Calculated properties

With DFT-r2SCAN, we obtain for Bi2AsSe2 (space group No. 12) a heat of formation of -0.27 eV per atom.
Calculations on MoV2TiS6 (space group No. 146) with DFT-HSE06 yield a heat of formation of -0.98 eV per atom.